DFT results

[HSE06 on r²SCAN geometries] gallium arsenide (P6₃mc), shear displacement of 1/3[1̄1̄23] across the (112̄2) slip plane, between atomic planes 1.28 Å apart (remark: not checked against measurements): unstable SFE with both in-plane and out-of-plane relaxation = 1699 mJ/m²
[HSE06 on r²SCAN+rVV10 geometries] scandium-doped wurtzite GaN (25% of cation sites), stress-free, one quasi-random Ga36Sc12N48 cell, lowest unconstrained path found for polarization reversal in 48 formula units (remark: not checked against measurements): polarization switching barrier = 88.1 meV per formula unit
[rev-vdW-DF2] decomposition of adsorbed SiH₃OC(CH₃)(CHC(CH₃)(O)) to adsorbed acetylacetonate and adsorbed SiH₃ on the silicon-terminated (111) surface of CoSi₂, acac: acetylacetonate (remark: this method missed its lab check; a lower, chelated state may have been missed): forward activation barrier from the adsorbed reactant = 0.69 eV
[PBE0-D3(BJ)/SMD//B3LYP-D4] aqueous Si(SiH₃)₃-H + H2O reaction (Si-H cleavage, Si cluster model), 3 further explicit waters, in pure water, associative path (remark: this method missed its lab check): ΔG(separated reactants → reactant complex) at 25 °C = 21.8 kJ mol⁻¹, G(adduct intermediate) − G(separated reactants) at 25 °C = 119.0 kJ mol⁻¹, TS2 free energy referenced to the infinitely separated reactants (Si–H bond rupture and 2-fold H transfer, 25 °C) = 131.3 kJ mol⁻¹, Gibbs free energy change from the separated reactants to the product complex at 25 °C = -14.8 kJ mol⁻¹
[B3LYP-D4/C-PCM] second transition state in the aqueous cleavage of the Si-O bond of Si(OH)2F-OSiH3 (a cluster model of SiO2) by acid hydrolysis with H3O⁺, 2 further explicit waters, etchant at 1 mol/L, associative path; at this point: H transfer (remark: the vibrations don't confirm a saddle): distance between the central Si and the leaving O = 1.885 Å
[transition-state theory with Eckart tunneling on PW6B95-D3(BJ)//ωB97X-D3(BJ)] gas-phase reaction MoF6 + cyclo[NHSiH2NHSiH2] → Mo(NHSiH2NHSiH2F)F5, second reactant: a molecular model of a silazane ring of two Si; surface modeled: silicon nitride (remark: not checked against measurements; a structure keeps a stray imaginary mode; overstated, as the saddle lies below the reactants): log10 k_HPL at 100 °C (k in cm³/molecule/s) = -12.6, log10 k_HPL at 200 °C (k in cm³/molecule/s) = -13.2, log10 k_HPL at 300 °C (k in cm³/molecule/s) = -13.5, log10 k_HPL at 400 °C (k in cm³/molecule/s) = -13.7
[rev-vdW-DF2] the reaction CH3CH2OH* → CH3CH2O* + H* on Ir(111) precovered with 11.6 F per nm², 1.03 nm² cell (remark: this method missed its lab check on clean surfaces' barriers; any barrier to entering the layer is left out): apparent activation barrier, referenced to the gas-phase reactant = -0.60 eV
[r²SCAN+rVV10] clean AlN(0001̄)-(2×2) surface with Al adatoms, reaction In(CH3)3(g) → In(CH3)2* + CH3* (dissociative adsorption; In(CH3)2 goes to the N rest atom and CH3 to the Al adatom) at an adatom and the nearest rest atom (bare Al and bare N), 1.00 nm² cell (remark: this method missed its lab check on barriers; a lower path may exist; no saddle was found): forward barrier from the beginning of the reaction path = 0.00 eV
[B2GP-PLYP-D3(BJ)//ωB97X-D3(BJ)] the gas-phase dissociative electron attachment e⁻ + TiH3(SH) → TiH3 + SH⁻ (remark: not checked against measurements): thermochemical threshold Eth(0 K) = 1.14 eV
[DFT (r2SCAN)] Co substituting for Ru at the Σ3 (111)[1-10] symmetric tilt grain boundary in CsCl-type RuAl, 1.62 solute atoms per nm² (remark: the functionals differ on the solute's moment): magnetic moment at the Co solute site = 1.13 Bohr magnetons
[ωB97M-V//PBE0-D3(BJ)] gas-phase reaction AsH2(OiPr) → AsH3 + Me2CO (remark: not checked against measurements): ΔH(298 K) of reaction = 22.8 kJ mol⁻¹, Gibbs free energy of reaction at 298 K and 1 bar = -25 kJ mol⁻¹, Gibbs free energy of reaction at 500 K and 1 bar = -57 kJ mol⁻¹, Gibbs free energy of reaction at 700 K and 1 bar = -88 kJ mol⁻¹
[a mean-field microkinetic model on RPBE//rev-vdW-DF2 (worse than guessing on published processes)] Rh thermal ALD process [RhCl(CO)₂]2/N₂H₄ on Rh(211), doses: 10 Pa for 2 s then 100 Pa for 10 s, with 5 s purges (remark: this model missed its lab check; every site acts as a step edge in the model; the model has no sink for the precursor's carbon, so any that stays limits growth; no sign that the precursor is stable): upper temperature limit of the ALD window (scanned from 50 to 400 °C) = 175 °C
[rev-vdW-DF2 on r²SCAN+rVV10 geometries] isolated Y atom on a suspended pristine 1T-PtSe₂ monolayer (remark: the same calculation in r2SCAN+rVV10 missed its lab check): maximum binding energy over all sites, relative to the free atom (positive = bound) = 5.83 eV
[r²SCAN+rVV10] BN monolayer on a polar CuBiP₂Se₆ monolayer, √7×√7 on 1×1 cells, rotated by 19°, the polar layer strained to fit, the polar layer's dipole away from BN, which lies on its side without the Cu (remark: not checked against measurements): valence band maximum relative to the vacuum above (at 0.50 of the way from Γ to M in the supercell's folded zone) = -5.874 eV, VBM weight on layer 1 from the bottom = 99 %, VBM weight on layer 2 from the bottom = 1 %, CBM at Γ of the folded supercell Brillouin zone, referenced to the top vacuum level = -4.235 eV, fraction of the CBM probability density in layer 1 from the bottom = 100 %, fraction of the CBM probability density in layer 2 from the bottom = 0.00 %
[r²SCAN-D4/SMD//B3LYP-D4] aqueous-phase reaction of Ga(OH)₂(NHGa(OH)₂(H₂O))(H₂O) with HCl to give Ga(OH)₂(NH₂)(H₂O) and GaCl(OH)₂(H₂O), undissociated molecules at 1 mol/L in pure water, no explicit solvent (remark: checked against only a few measurements): free energy of reaction ΔGr (T = 25 °C) = -72.7 kJ mol⁻¹
[DFT (PBEsol)] supported Pd_6 cluster on bare TiN(111), Ti-terminated, lowest form found, unreacted with the surface (remark: the same calculation in r2SCAN+rVV10 missed its lab check; a larger cell may hold a lower, longer shape; the program warned about an electronic state; the slab's magnetism may be an artefact): Eb/n relative to isolated adatoms (positive = attractive) = 0.27 eV
[ωB97M-V//r²SCAN+rVV10] SiH4 adsorbed on α-cristobalite SiO2(101) with 2.4 OSiMe3 and 2.4 OH per nm², coverage 0.61 per nm², intact (remark: not checked against measurements; one of several forms of this termination): energy of adsorption, negative when adsorption is favorable = -0.34 eV
[r²SCAN ΔSCF] amorphous In-Ga-Zn oxide (In:Ga:Zn = 5:1:6), O atom (neighbours Zn at 1.93 Å (which has 4 O), Zn at 1.94 Å (5 O), Zn at 1.94 Å (4 O), Zn at 2.10 Å (5 O)), defect-free, quenched sample 1 (remark: not checked against measurements; a learned potential made the glass): O 1s chemical shift in binding energy, referenced to the average of all O sites in the defect-free film = -0.02 eV
[DFT (r2SCAN)] Ag impurity at the Sigma 3 (112) symmetric tilt boundary about [11̄0] in bcc Mo, one solute atom per 0.73 nm² (remark: not checked against measurements): solute energy at the fracture surface, left in place after cleavage, relative to substitutional solution in bulk Mo (negative = segregates) = -1.84 eV
[r²SCAN-D4/SMD//B3LYP-D4] reaction of HCl with GeCl₃(OGeH₃) in water to give GeCl₄ and GeH₃(OH), undissociated molecules at 1 mol/L in pure water, no explicit solvent (remark: checked against only a few measurements): free energy of reaction ΔGr (T = 25 °C) = -12.8 kJ mol⁻¹
[optB88-vdW//rev-vdW-DF2] reaction Ru(CH3C(CH2)CHC(CH2)CH2)(EtCp)* → Ru(EtCp)* + CH3C(CH2)CHC(CH2)CH2* on Ru(10-15) (remark: this method puts whole depositions too far uphill): reaction energy E_rxn, non-interacting separate adsorbates = -1.03 eV
[optB88-vdW//r²SCAN+rVV10] bare W(110), tetrakis(dimethylamido)hafnium adsorbed on a full inhibitor layer of N,N-dimethylaniline (bound by PhNMe2 → C8H10N* + ½ H2; 2.0 per nm²), 1.48 nm² cell (remark: not checked against measurements): adsorption energy for molecular (undissociated) adsorption, negative if favorable = -1.05 eV
[PBE0-D3(BJ)//ωB97X-D3(BJ)] the gas-phase reaction HfCl4 + SiH3OSiOSiH3 → Hf(SiCl(OSiH3)2)Cl3, second reactant: a molecular model of a twofold Si, which is a silylene; surface modeled: silica (remark: not checked against measurements): molar reaction enthalpy ΔrH at T = 298 K = -53.4 kJ mol⁻¹
[HSE06 on r²SCAN geometries] amorphous InGaZnO₄ quenched at 3 K/ps, O atom (bonded to 1 In and 2 Ga; 3.12 Å from the defect) at an O vacancy (charge 0; the missing O was bonded to 1 In and 2 Ga; nearest metals Ga at 1.7 Å, In at 1.9 Å, Ga at 2.4 Å, In at 3.3 Å and Ga at 3.4 Å) (remark: such values missed their lab check; a learned potential made the glass): C_Q(¹⁷O) = 5.78 MHz